scheelite-type KO₄Tc, biaxial ε_∥ = +1.6%, (001) plane
functional: DFT (PBEsol)
lowest optical-branch frequency at the BZ center (negative for an imaginary mode): 65.28 1/cm
mean electronic dielectric constant ε_∞: 2.781
orientationally averaged refractive index in the long-wavelength limit: 1.668
refractive index difference n_e − n_o: 0.045

Al₂MgO₆Pb (R3)
functional: MACE-MPA-0 (machine-learned potential)
lowest optical-branch frequency at the BZ center (negative for an imaginary mode): 156.1 1/cm

Ag₃InY₄ (P4/mmm)
functional: PET-MAD-S 1.6 (machine-learned potential)
lowest optical-branch frequency at the BZ center (negative for an imaginary mode): 46.47 1/cm

LaIrGaSi (Cmcm)
functional: DFT (r2SCAN)
lowest optical-branch frequency at the BZ center (negative for an imaginary mode): 55.71 1/cm

Au2AlInO4 (R-3m)
functional: DFT (PBEsol)
lowest optical-branch frequency at the BZ center (negative for an imaginary mode): 45.40 1/cm

Al₂STe (P4/mmm)
functional: MACE-MPA-0 (machine-learned potential)
lowest optical-branch frequency at the BZ center (negative for an imaginary mode): -204.8 1/cm

HgSe₃TeZn₃ (R3m)
functional: Stillinger-Weber (force field)
lowest optical-branch frequency at the BZ center (negative for an imaginary mode): 36.22 1/cm

CScTeY (P6₃mc)
functional: PET-OMAD-S (machine-learned potential)
lowest optical-branch frequency at the BZ center (negative for an imaginary mode): 78.27 1/cm

ClCuLaO₇Sb₂ (P4/mmm)
functional: SevenNet-l3i5 (machine-learned potential)
lowest optical-branch frequency at the BZ center (negative for an imaginary mode): -129.6 1/cm

Ir₂Ta (Fd3̄m)
functional: DFT (PBEsol)
lowest optical-branch frequency at the BZ center (negative for an imaginary mode): -110.2 1/cm

BaCrO₈S₂ (R3̄)
functional: MACE-MPA-0 (machine-learned potential)
lowest optical-branch frequency at the BZ center (negative for an imaginary mode): -102.5 1/cm

Mo₃Pd (Pm3̄n)
functional: DFT (PBEsol)
lowest optical-branch frequency at the BZ center (negative for an imaginary mode): 111.3 1/cm

Ni₇W₆ (R3̄m)
functional: PET-OMat-S (machine-learned potential)
lowest optical-branch frequency at the BZ center (negative for an imaginary mode): 81.21 1/cm

Ba3Zn2Ge2 (Immm)
functional: PET-MAD-S 1.6 (machine-learned potential)
lowest optical-branch frequency at the BZ center (negative for an imaginary mode): 48.40 1/cm

NpPt (Cmcm), biaxial ε_∥ = +1%, (001) plane
functional: DFT (PBEsol)
lowest optical-branch frequency at the BZ center (negative for an imaginary mode): 49.06 1/cm

AlCr₂N (P6₃/mmc)
functional: DFT (PBEsol)
lowest optical-branch frequency at the BZ center (negative for an imaginary mode): 77.43 1/cm

B₄MgSn (P6/mmm)
functional: PET-MAD-S 1.6 (machine-learned potential)
lowest optical-branch frequency at the BZ center (negative for an imaginary mode): -70.54 1/cm

C₁₈H₁₀Cl₂As₂O₄ (P2₁/c)
functional: rVV10
lowest optical-branch frequency at the BZ center (negative for an imaginary mode): 27.42 1/cm

Mg2GeO4 (Cmc21)
functional: rigid-ion Morse (force field)
lowest optical-branch frequency at the BZ center (negative for an imaginary mode): 58.05 1/cm

BCa₂FO₃ (R3̄c)
functional: PET-OMat-S (machine-learned potential)
lowest optical-branch frequency at the BZ center (negative for an imaginary mode): 23.04 1/cm

CoCuMo (P2₁/m)
functional: DFT (PBEsol)
lowest optical-branch frequency at the BZ center (negative for an imaginary mode): 139.4 1/cm

Ba3SrGe2O8 (Amm2)
functional: rigid-ion Morse (force field)
lowest optical-branch frequency at the BZ center (negative for an imaginary mode): 93.35 1/cm

O₂SeY₄ (R3̄m)
functional: MACE-MPA-0 (machine-learned potential)
lowest optical-branch frequency at the BZ center (negative for an imaginary mode): 67.83 1/cm

Al2Sc3Ga2N7 (I4mm)
functional: MACE-MPA-0 (machine-learned potential)
lowest optical-branch frequency at the BZ center (negative for an imaginary mode): -171.0 1/cm